crystal & space group & system & method & calculated direct band gap [eV] & measured \\
\hline
Tl₄CdI₆ & P4/mnc & on the r2SCAN+rVV10 structure & HSE06 & 2.61 & band gap 2.8 eV \\
strontium tantalum gallium silicate & P321 & - & LDA & 4.21 & - \\